Formula & Case & Theory & Remark & Result \\
\hline
clean bixbyite Y$_{2}$O$_{3}$(111) surface & etch step *OH + *OH → *O + H2O(g) (H2O forming from OH and a neighbouring OH; once the site has reacted with 2 HBr), 1.94 nm² cell & r2SCAN+rVV10 & the saddle may be that of another motion & O-H distance at the transition state (a bond that the reaction forms) 0.97 Å; scissile O–H bond length in the transition structure 3.02 Å; O-Y distance at the transition state (a bond that the reaction breaks, shortest of 3) 2.58 Å; O-Y distance at the transition state (a bond that the reaction breaks, longest of 3) 3.12 Å \\
bare (110)-oriented rutile SnO$_{2}$ surface & etch step *OH + *OH → *O + H2O(g) (H2O forming from OH and a neighbouring OH; once the site has reacted with 2 HCl), 1.29 nm² cell & r2SCAN+rVV10 & sensitive to the slab's thickness & O-H distance at the transition state (a bond that the reaction forms) 1.25 Å; scissile O–H bond length in the transition structure 1.26 Å; O-Sn distance at the TS (shorter of the two bonds cleaved) 2.12 Å; O-Sn distance at the TS (longer of the two bonds cleaved) 3.28 Å; transition-state imaginary frequency ν‡ (lower limit) 1305 1/cm \\